wurtzite AlN (space group P63mc), Y on Al's site next to interstitial N, charge -3 by r2SCAN meta-GGA (remark: such values missed their lab check) => initial-state N 1s BE shift vs. pristine bulk (one atom, 1.1 Å from defect center) -3.17 eV, initial-state N 1s BE shift vs. pristine bulk (one atom, 2.1 Å from defect center) -2.73 eV, initial-state N 1s core-level shift (CLS) in binding energy vs. pristine bulk, mean over 2 atoms 2.3 Å from the defect centre -2.10 eV, initial-state N 1s core-level shift (CLS) in binding energy vs. pristine bulk, mean over 2 atoms 3.0 Å from the defect centre -2.75 eV, initial-state N 1s BE shift vs. pristine bulk (one atom, 3.1 Å from defect center) -1.77 eV, initial-state N 1s BE shift vs. pristine bulk (one atom, 3.3 Å from defect center) -1.80 eV
wurtzite GaN (space group P63mc, #186), Ga self-interstitial next to In at the Ga position, charge state +1 by r2SCAN meta-GGA (remark: such values missed their lab check) => initial-state N 1s BE shift vs. pristine bulk (one atom, 0.2 Å from defect center) 1.02 eV, initial-state N 1s BE shift vs. pristine bulk (one atom, 3.0 Å from defect center) -0.12 eV, nitrogen 1s initial-state core-level shift (CLS) in binding energy with respect to the pristine crystal, for the one atom with the lower value among 2 inequivalent types 3.2 Å from the center of the defect 0.07 eV, initial-state chemical shift of the nitrogen 1s binding energy, referenced to the perfect lattice, for the atom with the higher value of 2 distinct kinds lying 3.2 Å from the centre of the defect 1.02 eV, initial-state N 1s BE shift vs. pristine bulk (one atom, 3.3 Å from defect center) 0.26 eV, initial-state N 1s BE shift vs. pristine bulk (one atom, 3.4 Å from defect center) 0.29 eV
BN (space group F-43m), Mg on B's site next to a vacancy of N, charge +2 by r2SCAN meta-GGA (remark: such values missed their lab check) => initial-state N 1s core-level shift (CLS) in binding energy vs. pristine bulk, mean over 3 atoms 2.3 Å from the defect centre -0.56 eV, initial-state N 1s core-level shift (CLS) in binding energy vs. pristine bulk, mean over 6 atoms 2.6 Å from the defect centre 1.88 eV, initial-state N 1s core-level shift (CLS) in binding energy vs. pristine bulk, mean over 3 atoms 3.0 Å from the defect centre 1.91 eV